First-principles data

SiO2 on Si0.75Ge0.25(001) strained to the silicon lattice, Si dangling bond (backed by two Si and one Ge, a centre of the Pb family) with added CH3 near the interface, 0.9 angstroms inside the Si0.75Ge0.25 from interface 1; HISS (remark: one site in one model; shallow levels aren't counted; a lower structure may be missing; its depth differs with its charge); equilibrium defect charge state across the full band gap of Si0.75Ge0.25 0.00 e